Calculated properties

Within derived from AMSET without the carriers' screening of phonons (r2SCAN's bands fitted to HSE06's, with spin-orbit coupling), and from the phonons' Boltzmann equation (r2SCAN+rVV10), orthorhombic BeCdS<sub>2</sub> [#33] is found to have a dimensionless figure of merit at 300 K, optimised over hole concentration, using the computed phonon thermal conductivity of 0.015.
Within derived from AMSET without the carriers' screening of phonons (r2SCAN's bands fitted to HSE06's, with spin-orbit coupling), and from the phonons' Boltzmann equation (r2SCAN+rVV10), beta-InSe [#194] is found to have a dimensionless figure of merit at 300 K, optimised over hole concentration, using the computed phonon thermal conductivity of 0.0204.
Within derived from AMSET without the carriers' screening of phonons (r2SCAN's bands fitted to HSE06's, with spin-orbit coupling), and from the phonons' Boltzmann equation (r2SCAN+U), Sr4Cu2O7 [P21/c] is found to have a dimensionless figure of merit at 300 K, optimised over hole concentration, using the computed phonon thermal conductivity of 0.0211.
Within derived from AMSET without the carriers' screening of phonons (r2SCAN's bands fitted to HSE06's, with spin-orbit coupling), and from the phonons' Boltzmann equation (r2SCAN), orthorhombic Nb<sub>2</sub>Ni<sub>3</sub>Se<sub>8</sub> [#55] is found to have a dimensionless figure of merit at 300 K, optimised over hole concentration, using the computed phonon thermal conductivity of 0.1055.
chalcopyrite GeMgP<sub>2</sub> was studied in derived from AMSET without the carriers' screening of phonons (r2SCAN's bands fitted to HSE06's, with spin-orbit coupling), and from the phonons' Boltzmann equation (r2SCAN+rVV10), where its dimensionless figure of merit at 300 K, optimised over hole concentration, using the computed phonon thermal conductivity equals 0.0123.
Within derived from AMSET without the carriers' screening of phonons (r2SCAN's bands fitted to HSE06's, with spin-orbit coupling), and from the phonons' Boltzmann equation (r2SCAN), monoclinic CdCu<sub>2</sub>SSe<sub>3</sub>Si [#8] is found to have a dimensionless figure of merit at 300 K, optimised over hole concentration, using the computed phonon thermal conductivity of 0.077.
MgGeAs2 [I-42d] was studied in derived from AMSET without the carriers' screening of phonons (r2SCAN's bands fitted to HSE06's, with spin-orbit coupling), and from the phonons' Boltzmann equation (r2SCAN+rVV10), where its dimensionless figure of merit at 300 K, optimised over hole concentration, using the computed phonon thermal conductivity equals 0.0188.
tetragonal ordered Mg<sub>0.5</sub>Cd<sub>0.5</sub>Se [#115] was studied in derived from AMSET without the carriers' screening of phonons (r2SCAN's bands fitted to HSE06's, with spin-orbit coupling), and from the phonons' Boltzmann equation (r2SCAN+rVV10), where its dimensionless figure of merit at 300 K, optimised over hole concentration, using the computed phonon thermal conductivity equals 0.0212.
monoclinic Cu<sub>2</sub>S<sub>2</sub>Se<sub>2</sub>SiZn [#5] was studied in derived from AMSET without the carriers' screening of phonons (r2SCAN's bands fitted to HSE06's, with spin-orbit coupling), and from the phonons' Boltzmann equation (r2SCAN), where its dimensionless figure of merit at 300 K, optimised over hole concentration, using the computed phonon thermal conductivity equals 0.046.
Within derived from AMSET without the carriers' screening of phonons (r2SCAN's bands fitted to HSE06's, with spin-orbit coupling), and from the phonons' Boltzmann equation (r2SCAN+rVV10), tetragonal ordered Mg<sub>0.5</sub>Zn<sub>0.5</sub>S [#115] is found to have a dimensionless figure of merit at 300 K, optimised over hole concentration, using the computed phonon thermal conductivity of 0.0118.